| Compound | Space group | Theory | Formation energy [eV/atom] |
|---|---|---|---|
| cubic H₃La | - | PET-OMat-S (machine-learned potential) | -0.61 |
| N₄Ti₃Zr | Cmmm | r2SCAN | -1.90 |